DFT results

the reaction Mo(NH)Cl2* → Mo(NH)Cl* + Cl* on Mo/N-terminated β-Mo2N(001) was studied in rev-vdW-DF2, where its Mo-Cl bond length in the transition state (breaking bond) equals 2.84 Å, its magnitude of the TS imaginary frequency with the slab atoms held fixed equals 24 cm^-1, its transition-state net Bader charge of the adsorbate equals -1.07 e and its change in forward activation energy on including zero-point energy equals -0.01 eV.
Within rev-vdW-DF2, the bimolecular surface reaction of MoO₂Cl₂ and Si(CH₃)₃ adsorbates to MoO₂Cl and SiCl(CH₃)₃ adsorbates on the (110) face of molybdenum is found to have a Mo-Cl bond length in the transition state (breaking bond) of 2.64 Å, a r(Cl···Si) of the newly forming bond in the transition structure of 2.57 Å, a magnitude of the TS imaginary frequency with the slab atoms held fixed of 170 cm^-1, a transition-state net Bader charge of the adsorbate of -2.03 e and a change in forward activation energy on including zero-point energy of 0.02 eV.
Within rev-vdW-DF2, the dissociation of adsorbed MoO₂Cl into adsorbed MoO₂ and Cl on Mo/Si-terminated tetragonal MoSi₂(110) (remark: the barrier may be too low, as DFT didn't follow the whole path; the saddle is mainly another motion than the bond's breaking) is found to have a Mo-Cl bond length in the transition state (breaking bond) of 3.81 Å, a magnitude of the TS imaginary frequency with the slab atoms held fixed of 100 cm^-1, a transition-state net Bader charge of the adsorbate of -1.76 e and a change in forward activation energy on including zero-point energy of -0.01 eV.
the surface step MoCl₄* + SiH₃* → MoCl₃* + SiH₃Cl* on the silicon-terminated (110) face of Mo₃Si was studied in rev-vdW-DF2, where its Mo-Cl bond length in the transition state (breaking bond) equals 2.79 Å, its r(Cl···Si) of the newly forming bond in the transition structure equals 2.32 Å, its magnitude of the TS imaginary frequency with the slab atoms held fixed equals 64 cm^-1, its transition-state net Bader charge of the adsorbate equals -1.10 e and its change in forward activation energy on including zero-point energy equals 0.02 eV.